We ran PBE+D3(BJ) on substitutional vanadium on the hafnium site (site 2 of 3) in triclinic Hf$_{3}$ZrS$_{7}$Se (space group P1) (1 of 6 replaced) (remark: doubtful) and found that its total spin magnetic moment of the cell is 1 μB and its highest spin magnetic moment among all atomic sites is 1.054 μB.